We ran r²SCAN on ZnScNb2N5 (zinc scandium niobium nitride) [P3m1] (no spin) and found that its enthalpy of formation is -1.0 eV/atom.

When HoTi2Al [Cmmm] is calculated with r²SCAN, the enthalpy of formation is -0.2 eV/atom.

When Cr2ZnGe (chromium zinc germanide) [C2/m] is calculated with r²SCAN, the enthalpy of formation is 0.2 eV/atom.

We ran HSEsol on CsLi3TiS4 (cesium lithium titanium sulfide) [P-43m] and found that its enthalpy of formation is -1.5 eV/atom.

We ran r²SCAN on Ti3RuGa2Ge3 [P63/mcm] and found that its enthalpy of formation is -0.3 eV/atom.

When Y4Co3MnO14 [R-3m] is calculated with r2SCANh, the enthalpy of formation is -2.5 eV/atom.

We ran r²SCAN on U3N5 (uranium nitride) [P-1] and found that its enthalpy of formation is -1.7 eV/atom.

When ScOs2As (scandium osmium arsenide) [Fm-3m] is calculated with r2SCAN+rVV10, the enthalpy of formation is -0.1 eV/atom.

We ran r2SCAN+rVV10 on CoAlCrBSe6 [C2/m] and found that its enthalpy of formation is -0.5 eV/atom.

We ran r²SCAN on LaTiVO6 (lanthanum titanium vanadium oxide) [P4mm] and found that its enthalpy of formation is -3.1 eV/atom.

We ran r²SCAN on Hf2VN4 (hafnium vanadium nitride) [Pnma] and found that its enthalpy of formation is -1.5 eV/atom.

When TiWSn2 intermetallic [C2/m] is calculated with r²SCAN, the enthalpy of formation is -0.1 eV/atom.